Computed values

monoclinic CoPd₂Pt (P2/m, #10) (on the lattice of CoPd2Ni) was studied in DFT-PBEsol, where its net magnetic moment μ equals 0.68 μB/atom. Within DFT (LDA), hexagonal CoNi₃ (P6₃/mmc, #194) is found to have a net magnetic moment μ of 0.88 μB/atom. In the lab, Co0.25Ni0.75 (alloy, fcc, Fm-3m) shows a saturation moment per atom of 0.876 μB (298 K). C15 ZrMn₂ was studied in RPBE, where its net magnetic moment μ equals 0.54 μB/atom. Sc3Mn3B (Fd-3m) was studied in DFT-PBE, where its net magnetic moment μ equals 0.46 μB/atom. MnTe (I-4m2) was studied in DFT-PBEsol, where its net magnetic moment μ equals 0.00 μB/atom. double perovskite Ba₂CoMoO₆ (at 5 GPa) was studied in DFT-r2SCAN, where its net magnetic moment μ equals 0.30 μB/atom. Within DFT-r2SCAN, monoclinic Mn₂W₂O₇ (C2/m, #12) is found to have a net magnetic moment μ of 0.00 μB/atom. hexagonal K₆NiO₄ (P6₃mc, #186) was studied in DFT-r2SCAN, where its net magnetic moment μ equals 0.18 μB/atom.